{"formula": "bare NiSi (010) substrate (Pnma axes, b < a, c)", "case": "surface Ni atom (bonded to 4 Si, and to C and In of the adsorbate; 0.4 Å above the adsorbate-free surface's top heavy atom) beside intact adsorbed InMe3, coverage 0.89 per nm²", "xc": "RPBE ΔSCF on r²SCAN+rVV10 geometries", "remark": "its lab check passed, but had no case like this; the thin slab distorts; the surface is metastable, as it has a lower form; partly dissociated, with a bond stretched by over 18%; at best metastable, as a reacted form is lower", "core-level Ni 2p3/2 binding-energy shift (relative to the substrate's own line) [eV]": -0.53}